DFT results

cubic diamond (C), Mg–Al defect pair (MgC–AlC), charge 0, spin 1/2, about Cs symmetry, nucleus: C with 4 C at 1.53 to 1.55 Å, 2.43 Å from the atom with the most spin, mean of 2 alike
functional: DD-PBE0 on HSE06 geometries
isotropic ¹³C hyperfine coupling constant: 9.95 MHz
dipolar part of the ¹³C hyperfine interaction, (A∥ − A_iso)/2: 2.65 MHz
Voronoi spin population of the atom: 0.018 electrons

3C-SiC (F4̄3m), Si-site Cu (CuSi), 3C polytype, charge 0, spin 3/2, about Td symmetry, nucleus: C with 4 Si at 1.88 to 1.89 Å, 4.76 Å from the atom with the most spin, mean of 12 alike
functional: PBEsol on HSE06 geometries
isotropic ¹³C hyperfine coupling constant: 3.64 MHz
dipolar part of the ¹³C hyperfine interaction, (A∥ − A_iso)/2: 1.42 MHz
Voronoi spin population of the atom: 0.038 electrons